Computed values

crystal; symmetry; system; functional; remark; substitution energy [eV]
trigonal WMoSeTe3; P3m1, no. 156; iodine atom occupying a tellurium lattice site (I_{Te}) (site 1 of 3), substitution level 1/12; DFT-LDA; doubtful: it includes the strain energy of another functional's geometry; 0.61
rhombohedral CdSnF6; R-3, no. 148; gallium atom occupying a cadmium lattice site (Ga_{Cd}), substitution level 1/4; GGA-PBEsol; -; 0.14
rhombohedral Sc4AlN5; R-3m, no. 166; carbon atom occupying a nitrogen lattice site (C_{N}) (site 3 of 3), substitution level 1/20; GGA-PBEsol; doubtful; 4.19
tetragonal LaRuSi; P4/nmm, no. 129; copper atom occupying a ruthenium lattice site (Cu_{Ru}), substitution level 1/8; PET-OMat-S (machine-learned potential); -; 1.36
TiSSe; -; antimony atom occupying a sulfur lattice site (Sb_{S}) in a sheet, substitution level 1/12; GGA-PBE; doubtful: it includes the strain energy of another functional's geometry; 2.63
trigonal SiGe; P3m1, no. 156; sulfur atom occupying a germanium lattice site (S_{Ge}) (site 3 of 6), substitution level 1/18; GGA-PBEsol; doubtful: it includes the strain energy of another functional's geometry; 1.15
SrCuNiAs2; I-4m2; Bi substituting for As, 1 in 10; GGA-PBE; -; 0.97
monoclinic Si3Se2O4; C2, no. 5; germanium atom occupying a silicon lattice site (Ge_{Si}) (4-fold site), substitution level 1/9; GGA-PBE; -; 1.77
tetragonal YB2C2; P4/mbm, no. 127; scandium atom occupying an yttrium lattice site (Sc_{Y}), substitution level 1/8; LAK; doubtful: it includes the strain energy of another functional's geometry; 0.57
sulvanite Cu3NbS4; P-43m, no. 215; iridium atom occupying a niobium lattice site (Ir_{Nb}), substitution level 1/4; GGA-PBE; doubtful: it includes the strain energy of another functional's geometry; 4.78
Mo4SeS3Te4; -; W substituting for Mo (next to 2 S, 1 Se and 3 Te) in a sheet, 1 in 16; DFT-LDA; doubtful: it includes the strain energy of another functional's geometry; 0.52
Li3PSe4; I-42m; Pb substituting for Li (site 2 of 2), 1 in 12; SevenNet-l3i5 (machine-learned potential); -; 1.71